First-principles data

Q: What does HSE06 + transition-state theory with a kT/h prefactor give for a Si dangling bond (backed by three Si, a centre of the Pb family) near the interface of interface between SiO₂ and Si(001) in model 3 (0.9 Å into the Si from interface 1, total charge 0, reaction: Si-H + HF → Si-F + H2) (remark: one path at one site in one model; the products have a lower arrangement; not checked against measurements)?
A: The log10 of the zero-point-corrected reverse rate per second (at 125 °C) is -11.3 and the log10 of the zero-point-corrected reverse rate per second (at 400 °C) is -1.2.